Computed values

| formula | space group | case | method | remark | result | experiment |
|---|---|---|---|---|---|---|
| C1 Sb2 Ta2 | R-3m, #166 | - | r2SCAN+rVV10 | - | N(E) within ~0.2 eV of EF 0.422 states/eV per atom | - |
| Ag1 Ca1 La1 Y1 | P4mm, #99 | (110) facet, 12.8-Å-thick slab | r2SCAN | - | calculated band-gap energy 0.00 eV | - |
| Mo1 Se2 Te2 V1 | P3m1, #156 | tungsten-for-molybdenum substitution, on 1 of 4 sublattice sites | HSE06 | doubtful: it includes the strain energy of another functional's geometry | energy of substitution 0.47 eV | - |
| C2 In1 Sn1 Y4 | P-6m2, #187 | (11-20) facet, 5.4-Å-thick slab | HSE06 | doubtful: it includes the strain energy of another functional's geometry | surface energy σ 1.26 J m-2 | - |
| Ca2Ag3AuSi2S8 | P2 | - | r2SCAN0 | - | calculated band-gap energy 2.99 eV | - |
| Ti8ZnSb2 | C2/m | - | r2SCAN+rVV10 | - | heat of formation -0.29 eV/atom | - |
| Cl4 Cs2 F2 Ge1 | I4/mmm, #139 | (100) facet, 7.0-Å-thick slab | PBEsol | - | conduction band minimum below the vacuum level 3.45 eV | - |
| Ga1 Mg4 Zn1 | P4/mmm, #123 | (110) facet, 4.6-Å-thick slab | HSE06 | - | N(E) within ~0.2 eV of EF 0.348 states/eV per atom | - |
| Mo1 S3 Se1 W1 | Cm, #8 | neutral selenium-on-sulfur antisite (site 2 of 3), 36-atom host supercell, chemical potentials taken from the elemental phases | r2SCAN+D3(BJ) | - | defect formation enthalpy ΔHf 0.57 eV | - |
| CaFAt | P4/nmm | sheet, 3 layers | rVV10 | - | conduction band minimum below the vacuum level 2.98 eV | - |
| pyrite-type GeN2 | Pa-3 | B substituting for N, 1 in 16 | r2SCAN | - | energy of substitution 1.88 eV | - |
| Cd1 O3 Pb1 | R-3, #148 | (0001) facet, 10.0-Å-thick slab | r2SCAN | - | surface energy σ 0.70 J m-2 | - |
| FeCo3Ge | Cmcm | - | PBEsol | - | unit-cell parameter a 3.956 angstrom; b 14.12 angstrom; c-axis length 3.963 angstrom; theoretical density 9.165 g/cm3; mean nearest-neighbour (NN) spacing 2.389 angstrom; shortest interatomic distance 2.369 angstrom | - |
| tavorite FeSO4F | C2/c, #15 | titanium-for-iron substitution, on 1 of 4 sublattice sites | DD-RSH-CAM | not the ground state | calculated maximum bandgap in the neighbourhood of the Fermi energy 2.713 eV; net spin magnetic moment per cell 14 Bohr magnetons; maximum spin magnetic moment on a single atom 4.535 Bohr magnetons | - |
| Al1 Mn3 Nb2 | P6_3/mmc, #194 | - | optB88-vdW | doubtful: it includes the strain energy of another functional's geometry | heat of formation -0.21 eV/atom | - |
| Pt1 Si1 Ti1 | P6_3mc, #186 | neutral silicon monovacancy, 36-atom host supercell | mBEEF | - | N(E) within ~0.4 eV of EF 0.434 states/eV per atom | - |
| Ga6AlInAs7Sb | Cm | - | r2SCANh | - | calculated band-gap energy 1.12 eV | - |
| Ca1 Cu2 Mg2 | - | (010) thin film, thickness t ≈ 9 Å (ordered-cell indices), In substitution at the outermost Mg sites | HSE06 | - | calculated band-gap energy 0.00 eV | - |
| N4 V3 W3 | P4mm, #99 | (110) facet, 6.1-Å-thick slab | rev-vdW-DF2 | - | N(E) within ~0.2 eV of EF 0.659 states/eV per atom | - |
| Hf2 Si2 Ti1 | C2/m, #12 | - | HSE06 | - | heat of formation -0.75 eV/atom | - |
| TlAt | Fm-3m | neutral Tl-on-At antisite, 32-atom cell | r2SCAN | doubtful: the cell's symmetry or starting geometry may have kept it from a lower structure | average outward displacement of the defect's nearest neighbors -0.072 angstrom; maximum change in position of a host atom 0.072 angstrom | - |
| Fe1 Rh1 Ta1 Zn1 | F-43m, #216 | (110) facet, 8.5-Å-thick slab | vdW-DF | - | N(E) within ~0.2 eV of EF 0.702 states/eV per atom; degree of spin polarisation around EF -45.91 %; maximum spin magnetic moment on a single atom 2.104 Bohr magnetons | - |
| F6 Pb2 Sr1 | Immm, #71 | (110) facet, 10.1-Å-thick slab | HSE06 | - | calculated minimum vertical band gap 5.936 eV | - |
| Au1 Cs1 Se1 Te2 | C2/c, #15 | (010) facet, 13.2-Å-thick slab | r2SCAN | - | conduction band minimum below the vacuum level 3.03 eV | - |
| Si4 Ti2 V3 | P2_1/c, #14 | (010) facet, 6.4-Å-thick slab | PBEsol | - | calculated band-gap energy 0.00 eV | - |
| Au3 Bi1 Mg4 | R-3m, #166 | neutral carbon interstitial, 32-atom host supercell, chemical potentials taken from the elemental phases | HSE06 | doubtful: it includes the strain energy of another functional's geometry | defect formation enthalpy ΔHf 3.11 eV | - |
| carborundum (SiC) | Amm2, #38 | (010) facet, 9.4-Å-thick slab | HISS | - | work function 4.56 eV | SiC (4H, P63mc): work function 4.5 eV |
| Cd2 Hg1 S3 | Cm, #8 | - | LDA | - | calculated maximum bandgap in the neighbourhood of the Fermi energy 0.353 eV; calculated gap between the highest occupied and lowest unoccupied levels 0.353 eV | - |
| Ag4 Zr1 | I4/m, #87 | - | v2-sregTM | - | calculated band-gap energy 0.00 eV | - |
| Ti4Al3 | Cmmm | - | r2SCAN | - | unit-cell parameter a 5.149 angstrom; b 8.912 angstrom; c-axis length 4.933 angstrom | - |
| triiron tetraoxide (Fe3O4) | I4_1/amd, #141 | tin-for-iron substitution (4-fold site), on 1 of 12 sublattice sites | mBEEF | - | N(E) within ~0.4 eV of EF 0.468 states/eV per atom; degree of spin polarisation around EF -99.98 %; net spin magnetic moment per cell 50 Bohr magnetons; maximum spin magnetic moment on a single atom 4.011 Bohr magnetons | - |
| In5 P2 Sb3 | Cm, #8 | neutral phosphorus monovacancy (site 2 of 2), 40-atom host supercell, chemical potentials taken from the elemental phases | HSE06 | doubtful: it includes the strain energy of another functional's geometry | defect formation enthalpy ΔHf 2.38 eV | - |